{"compound": "KIrSe2", "space_group": "R-3m", "system": "(11-20) slab, 9.7 Å film", "method": "r2SCAN+SOC", "theoretical min. direct gap [eV]": 0.451}
{"compound": "ZrNi2Ga", "system": "(110) thin film, about 8 Å thick, with In for the outermost Ga", "method": "MVS", "vacuum work function [eV]": 3.93}
{"compound": "CsGaSe2", "space_group": "C2/c", "system": "tin replacing gallium, 1 in 8", "method": "PET-OMat-S (machine-learned potential)", "substitution energy [eV]": 1.31}
{"compound": "Nb4Mn5Al", "space_group": "P4/mmm", "method": "hybrid DFT (HSE06)", "remark": "doubtful: it includes the strain energy of another functional's geometry", "formation energy from the elements [eV per atom]": 0.47}
{"compound": "SrHf3As4", "space_group": "P6_3/mmc", "system": "scandium replacing hafnium (site 2 of 2), 1 in 18", "method": "hybrid DFT (HSE06)", "D(E) averaged from about 0.4 eV below to about 0.4 eV above E_F [states/eV per atom]": 0.270}
{"compound": "ordered HfS1.6Se0.4", "space_group": "C2/m", "system": "ultrathin sheet, 1 layer", "method": "r2SCAN+D3(BJ)", "formation energy from the elements [eV per atom]": -1.74}
{"compound": "Y4NiPd2PtAs4", "space_group": "Pm", "method": "MACE-MPA-0 (machine-learned potential)", "polycrystalline transverse sound velocity [km/s]": 2.289, "Debye temperature (elastic) [K]": 281.7}
{"compound": "ZrRuAl", "space_group": "P31m", "system": "neutral zirconium on the aluminum site, 27-atom cell", "method": "BEEF-vdW", "D(E) averaged from about 0.4 eV below to about 0.4 eV above E_F [states/eV per atom]": 0.677}
{"compound": "Sc2IrCo", "space_group": "Fm-3m", "system": "neutral scandium vacancy, 32-atom cell", "method": "DFT-PBEsol", "D(E) averaged from about 0.4 eV below to about 0.4 eV above E_F [states/eV per atom]": 0.510, "largest single-site spin moment (m_max) [μ_B]": 0.000}
{"compound": "Zr2Ir3In2", "space_group": "Cm", "method": "hybrid DFT (HSE06)", "theoretical energy gap [eV]": 0.00}
{"compound": "Ba2ScP2", "space_group": "C2/c", "system": "carbon replacing phosphorus, 1 in 12", "method": "r2SCAN+SOC", "remark": "doubtful: it includes the strain energy of another functional's geometry", "substitution energy [eV]": 3.20}
{"compound": "Fe5Co3B8", "space_group": "Pm", "system": "neutral iron vacancy (site 3 of 5), 32-atom cell, from the pure elements", "method": "r2SCAN+rVV10", "remark": "doubtful: it includes the strain energy of another functional's geometry", "defect formation enthalpy ΔH_f [eV]": 1.63}